Formula	lab value	Functional	Remark	Result
ScAl3(100)/LiF(100) Schottky contact	-	r2SCAN+rVV10 with HSE06 band edges	this method failed a lab check: a barrier's change between two metals on one substrate	n-type barrier height 4.12 eV; p-type barrier height 7.72 eV
ThN(100)/CaS(100) Schottky contact	-	r2SCAN+rVV10 with HSE06 band edges	this method failed a lab check: a barrier's change between two metals on one substrate	n-type barrier height 0.135 eV; p-type barrier height 3.26 eV
Au(100)/monoclinic HfO2(11-1) Schottky contact	Au on HfO2: Schottky barrier for electrons = 3.7 eV (ALD film on (100) Si, internal photoemission)	r2SCAN+rVV10 with HSE06 band edges	this method failed a lab check: a barrier's change between two metals on one substrate	n-type barrier height 2.45 eV; p-type barrier height 3.22 eV
Pm-3m AuZn(110) on P63/mmc LiO(11-20)	-	r2SCAN+rVV10 with HSE06 band edges	this method failed a lab check: a barrier's change between two metals on one substrate	n-type barrier height 1.44 eV; p-type barrier height 2.92 eV
interface between Ir(001) and Sc2Si2O7(111) (thortveitite structure)	-	r2SCAN+rVV10 with HSE06 band edges	-	n-type barrier height 2.70 eV
interface between Ir(001) and HfSiO4(101) (zircon structure)	-	r2SCAN+rVV10 with HSE06 band edges	-	n-type barrier height 3.88 eV
LaRh(001)/LaTaO4(100) Schottky contact	-	r2SCAN+rVV10 with HSE06 band edges	this method failed a lab check: a barrier's change between two metals on one substrate	n-type barrier height 0.696 eV; p-type barrier height 4.30 eV
interface between Pt(001) and SrHfO3(001) (orthorhombic perovskite structure)	-	r2SCAN+rVV10 with HSE06 band edges	-	n-type barrier height 2.67 eV
In(110)/HgCdO2(100) Schottky contact	-	r2SCAN+rVV10 with HSE06 band edges	this method failed a lab check: a barrier's change between two metals on one substrate	n-type barrier height -0.0688 eV; p-type barrier height 1.92 eV
VS2/ML WSe2 contact	-	r2SCAN+rVV10 with HSE06 band edges	this method failed a lab check: a barrier's change between two contacts, against spectra	n-type barrier height 1.75 eV; p-type barrier height 0.00296 eV
Fddd TiSi2(111) on P42/mnm ZnSb2O6(100)	-	r2SCAN+rVV10 with HSE06 band edges	this method failed a lab check: a barrier's change between two metals on one substrate	n-type barrier height -0.523 eV; p-type barrier height 3.34 eV
Ti2AlN/GaP(001) metal-semiconductor junction	-	r2SCAN with HSE06 band edges	this method failed a lab check: a barrier's change between two contacts on one III–V crystal; this method failed a lab check: a barrier's change between two nitrides or other such compounds on Si or Ge	n-type barrier height 0.956 eV; p-type barrier height 1.28 eV
ScPd3(111)/AlGaN2(100) [wurtzite (11-20)] Schottky contact	-	r2SCAN+rVV10 with HSE06 band edges	this method failed a lab check: a barrier's change between two metals on one substrate	n-type barrier height 2.07 eV; p-type barrier height 2.32 eV
PtCoO2(01-12)/MgO2H2(0001) Schottky contact	-	r2SCAN+rVV10 with HSE06 band edges	this method failed a lab check: a barrier's change between two metals on one substrate	n-type barrier height 4.98 eV; p-type barrier height 1.57 eV
interface between Ta(110) and HfO2(−111) (baddeleyite structure)	-	r2SCAN+rVV10 with HSE06 band edges	-	n-type barrier height 1.75 eV
Tc(0001)/Ag3PS4(010) Schottky contact	-	r2SCAN+rVV10 with HSE06 band edges	this method failed a lab check: a barrier's change between two metals on one substrate	n-type barrier height 1.50 eV; p-type barrier height 0.791 eV
Nb3Ge/Si(111) metal-semiconductor junction	-	r2SCAN with HSE06 band edges	-	n-type barrier height 0.436 eV; p-type barrier height 0.683 eV
Pt(100)/Ge(100) Schottky contact	Pt on Ge: Schottky barrier for electrons = 0.57 eV (n-type, ideality factor 1.08, I-V)	r2SCAN+rVV10 with HSE06 band edges	this method failed a lab check: a barrier's change between two metals on one substrate	n-type barrier height 0.599 eV; p-type barrier height 0.0721 eV
V on ZnS(001)	-	r2SCAN with HSE06 band edges	this method failed a lab check: a barrier's change between two contacts on one III–V crystal; this method failed a lab check: a barrier's change between two nitrides or other such compounds on Si or Ge	n-type barrier height 1.17 eV; p-type barrier height 2.19 eV
a-Y0.8Hf0.2O0.97N0.42/4H-SiC	-	r2SCAN with hybrid band edges	a learned potential made the glass; this method failed a lab check: barrier for electrons	CBO (insulator − the semiconductor) -0.0200 eV
ErSb/BP(001) metal-semiconductor junction	-	r2SCAN with HSE06 band edges	this method failed a lab check: a barrier's change between two contacts on one III–V crystal; this method failed a lab check: a barrier's change between two nitrides or other such compounds on Si or Ge; 4f levels left out	n-type barrier height 1.10 eV; p-type barrier height 0.846 eV
interface between Ni(001) and TiO2-terminated SrTiO3(001) (cubic perovskite structure)	-	r2SCAN+rVV10 with HSE06 band edges	-	n-type barrier height 0.355 eV
YSi on GaP(110)	-	r2SCAN with HSE06 band edges	this method failed a lab check: a barrier's change between two contacts on one III–V crystal; this method failed a lab check: a barrier's change between two nitrides or other such compounds on Si or Ge	n-type barrier height 1.20 eV; p-type barrier height 1.03 eV
In(101)/Mg4Nb2O9(0001) Schottky contact	-	r2SCAN+rVV10 with HSE06 band edges	this method failed a lab check: a barrier's change between two metals on one substrate	n-type barrier height 1.89 eV; p-type barrier height 3.36 eV